Calculated properties

InSbGeTe4 (space group #160), -1% biaxial strain in the (0001) plane by r2SCAN+rVV10 → unit-cell parameter a 4.210 angstrom, lattice parameter c 41.10 angstrom, crystal density 6.471 g/cm^3, ⟨dNN⟩ 2.935 angstrom, smallest first-neighbour distance of antimony 2.972 angstrom, maximum first-shell bond length around antimony 3.193 angstrom; vs measured: unstrained InSbGeTe4 (trigonal): density = 6.4722 g/cm³ (X-ray density from lattice parameters)
Mg2SiO4 (space group #36) by r2SCAN → unit-cell parameter a 2.764 angstrom, length of lattice vector b 9.376 angstrom, lattice parameter c 9.365 angstrom, crystal density 3.850 g/cm^3, ⟨dNN⟩ 1.846 angstrom, smallest first-neighbour distance of silicon 1.711 angstrom; vs measured: Mg2SiO4 (forsterite, Pnma): density = 3.22 g/cm³ (theoretical density)
GaAl2AsSb2 (space group P3m1) by r2SCAN → unit-cell parameter a 4.235 angstrom, lattice parameter c 20.95 angstrom, crystal density 4.514 g/cm^3, ⟨dNN⟩ 2.570 angstrom
Zn4SSeTe2 (space group #156) by r2SCAN → unit-cell parameter a 4.124 angstrom, lattice parameter c 13.47 angstrom, crystal density 5.256 g/cm^3, ⟨dNN⟩ 2.473 angstrom
zinc-blende CdS (space group F-43m), -0.75% uniaxial strain along [111] by r2SCAN → unit-cell parameter a 5.878 angstrom, crystal density 4.725 g/cm^3, ⟨dNN⟩ 2.544 angstrom, smallest first-neighbour distance of cadmium 2.544 angstrom, maximum first-shell bond length around cadmium 2.546 angstrom, avg. transverse strain εT 0.236 %; vs measured: unstrained CdS (cubic, F-43m): a = 5.832 Å (300 K), density = 4.82 g/cm³
Si5GeSn4 (space group R3m), at 2 GPa by r2SCAN → unit-cell parameter a 4.152 angstrom, lattice parameter c 50.76 angstrom, crystal density 4.521 g/cm^3, ⟨dNN⟩ 2.432 angstrom, smallest first-neighbour distance of tin 2.557 angstrom, maximum first-shell bond length around tin 2.801 angstrom
LaBiO3 (space group #148), at 2 GPa by r2SCAN → unit-cell parameter a 6.294 angstrom, crystal density 7.889 g/cm^3, ⟨dNN⟩ 2.230 angstrom, average of the 6 shortest interatomic distances from the La site 2.431 angstrom
Mg2In2O5 (space group #160) by r2SCAN → unit-cell parameter a 3.449 angstrom, lattice parameter c 33.86 angstrom, crystal density 5.115 g/cm^3, ⟨dNN⟩ 2.017 angstrom, smallest first-neighbour distance of magnesium 1.954 angstrom, maximum first-shell bond length around magnesium 2.059 angstrom
InAlPSb (space group #25), at 0.5 GPa by r2SCAN → unit-cell parameter a 4.201 angstrom, length of lattice vector b 4.274 angstrom, lattice parameter c 6.024 angstrom, crystal density 4.522 g/cm^3, ⟨dNN⟩ 2.523 angstrom, smallest first-neighbour distance of aluminum 2.436 angstrom
BaYB2O6 (space group #148) by r2SCAN → unit-cell parameter a 5.275 angstrom, lattice parameter c 17.86 angstrom, crystal density 3.980 g/cm^3, ⟨dNN⟩ 1.594 angstrom
TaN2F4 (space group P-1), -3% uniaxial strain along [001] by rVV10 → unit-cell parameter a 3.447 angstrom, length of lattice vector b 4.646 angstrom, lattice parameter c 7.217 angstrom, crystal density 4.100 g/cm^3, ⟨dNN⟩ 1.726 angstrom, smallest first-neighbour distance of nitrogen 1.104 angstrom
Mg2Hf2AsP3 (space group Pm), at 6 GPa by r2SCAN → unit-cell parameter a 6.403 angstrom, length of lattice vector b 3.691 angstrom, lattice parameter c 6.484 angstrom, crystal density 6.578 g/cm^3, ⟨dNN⟩ 2.600 angstrom, smallest first-neighbour distance of magnesium 2.599 angstrom
Cu2CdIn2Se5 (space group #8) by r2SCAN → unit-cell parameter a 21.65 angstrom, length of lattice vector b 4.161 angstrom, lattice parameter c 5.856 angstrom, crystal density 5.648 g/cm^3, ⟨dNN⟩ 2.477 angstrom, cell angle beta (conventional cell) 105.6 deg
Y2NiZnSi2 (space group #25), at 7.5 GPa by r2SCAN → unit-cell parameter a 3.940 angstrom, length of lattice vector b 3.923 angstrom, lattice parameter c 6.874 angstrom, crystal density 5.596 g/cm^3, ⟨dNN⟩ 2.487 angstrom, smallest first-neighbour distance of zinc 2.327 angstrom
Be3Zn2SeTe4 (space group #160) by PBEsol → unit-cell parameter a 4.035 angstrom, lattice parameter c 49.42 angstrom, crystal density 5.343 g/cm^3, ⟨dNN⟩ 2.405 angstrom, smallest first-neighbour distance of zinc 2.464 angstrom, maximum first-shell bond length around zinc 2.622 angstrom
VAgGa (space group P4/nmm) by r2SCAN → unit-cell parameter a 3.120 angstrom, lattice parameter c 9.335 angstrom, crystal density 8.354 g/cm^3, ⟨dNN⟩ 2.628 angstrom
TiF (space group R-3m), at 1.5 GPa by r2SCAN+D3(BJ) → unit-cell parameter a 2.935 angstrom, lattice parameter c 20.26 angstrom, crystal density 4.407 g/cm^3, ⟨dNN⟩ 2.086 angstrom, smallest first-neighbour distance of fluorine 2.086 angstrom, maximum first-shell bond length around fluorine 2.086 angstrom
Sr2Mg2SiGe (space group P4mm), -1.5% uniaxial strain along [110] by r2SCAN → unit-cell parameter a 4.513 angstrom, lattice parameter c 7.594 angstrom, crystal density 3.485 g/cm^3, ⟨dNN⟩ 2.963 angstrom, smallest first-neighbour distance of strontium 3.296 angstrom, maximum first-shell bond length around strontium 3.439 angstrom
ZnHfN2 (space group #156), at 20 GPa by r2SCAN → unit-cell parameter a 3.155 angstrom, lattice parameter c 5.126 angstrom, crystal density 10.21 g/cm^3, ⟨dNN⟩ 1.967 angstrom, smallest first-neighbour distance of zinc 1.871 angstrom, maximum first-shell bond length around zinc 2.065 angstrom
RbSrAs (space group #129) by HSE06 → unit-cell parameter a 5.463 angstrom, lattice parameter c 8.011 angstrom, crystal density 3.445 g/cm^3, ⟨dNN⟩ 3.226 angstrom
MgCd2Te3 (space group #9) by PBEsol → unit-cell parameter a 7.925 angstrom, length of lattice vector b 13.72 angstrom, lattice parameter c 7.934 angstrom, crystal density 5.162 g/cm^3, ⟨dNN⟩ 2.794 angstrom, cell angle beta (conventional cell) 109.5 deg
CdAl4P4Te (space group #160), +2% uniaxial strain along [11-20] by r2SCAN → unit-cell parameter a 3.963 angstrom, lattice parameter c 50.09 angstrom, crystal density 3.406 g/cm^3, ⟨dNN⟩ 2.422 angstrom, smallest first-neighbour distance of phosphorus 2.385 angstrom, maximum first-shell bond length around phosphorus 2.487 angstrom
InSiTe3 (space group #162) by r2SCAN+D3(BJ) → unit-cell parameter a 7.074 angstrom, lattice parameter c 7.215 angstrom, crystal density 5.584 g/cm^3, ⟨dNN⟩ 2.567 angstrom, mean nearest-neighbour distance of Te 2.506 angstrom
ZnCd2C3N6 (space group #12) by r2SCAN → unit-cell parameter a 5.966 angstrom, length of lattice vector b 10.34 angstrom, lattice parameter c 5.173 angstrom, crystal density 4.622 g/cm^3, ⟨dNN⟩ 1.497 angstrom, cell angle beta (conventional cell) 112.5 deg
Ag4Al3 (space group #71), +2% biaxial strain in the (001) plane by r2SCAN → unit-cell parameter a 3.035 angstrom, length of lattice vector b 3.999 angstrom, lattice parameter c 19.34 angstrom, crystal density 7.253 g/cm^3, ⟨dNN⟩ 2.726 angstrom, smallest first-neighbour distance of silver 2.694 angstrom
BeAl2Te4 (space group #82) by r2SCAN → unit-cell parameter a 5.883 angstrom, lattice parameter c 11.81 angstrom, crystal density 4.659 g/cm^3, ⟨dNN⟩ 2.528 angstrom
HfZr2C3 (space group P3m1) by HSE06 → unit-cell parameter a 3.577 angstrom, lattice parameter c 8.764 angstrom, crystal density 6.787 g/cm^3, ⟨dNN⟩ 2.187 angstrom, smallest first-neighbour distance of carbon 2.178 angstrom, maximum first-shell bond length around carbon 2.198 angstrom
Mg3ZrIr4 (space group #229) by r2SCAN → unit-cell parameter a 6.280 angstrom, crystal density 12.51 g/cm^3, ⟨dNN⟩ 2.719 angstrom
Nb3CN2 (space group #8) by r2SCAN → unit-cell parameter a 7.717 angstrom, length of lattice vector b 2.988 angstrom, lattice parameter c 5.910 angstrom, crystal density 7.977 g/cm^3, ⟨dNN⟩ 2.230 angstrom, cell angle beta (conventional cell) 103.1 deg
Sc3In3Al2N8 (space group #10), -1% uniaxial strain along [010] by r2SCAN → unit-cell parameter a 5.455 angstrom, length of lattice vector b 6.259 angstrom, lattice parameter c 5.506 angstrom, crystal density 6.057 g/cm^3, ⟨dNN⟩ 2.176 angstrom, smallest first-neighbour distance of aluminum 2.120 angstrom
Mg2ScPd3 (space group P4/mmm) by r2SCAN → unit-cell parameter a 3.252 angstrom, lattice parameter c 9.366 angstrom, crystal density 6.919 g/cm^3, ⟨dNN⟩ 2.772 angstrom
NaIn2GaI4 (space group P2/m) by r2SCAN → unit-cell parameter a 8.224 angstrom, length of lattice vector b 4.735 angstrom, lattice parameter c 8.394 angstrom, crystal density 4.458 g/cm^3, ⟨dNN⟩ 3.326 angstrom, cell angle beta (conventional cell) 109.0 deg